Task: estimate the PBEsol result for Li2Zn2AsP (space group P-4m2).
Answer: volume 16.1 Å³ per atom

Task: estimate the vdW-DF2 result for a (100)-oriented surface of Co2LaB2 (space group I4/mmm) (7.1 Å film) (remark: doubtful: it includes the strain energy of another functional's geometry).
Answer: surface energy 2.03 J/m²

Q: What does PET-MAD-S 1.6 (machine-learned potential) give for the (11-20) surface of Ti2InC (space group P63/mmc) (6.2 Å film)?
A: The surface energy is 2.32 J/m².

Q: What does EAM (force field) give for a (100)-oriented surface of Pd2Pt3 (space group C2/m) (8.0 Å film)?
A: The surface energy is 2.07 J/m².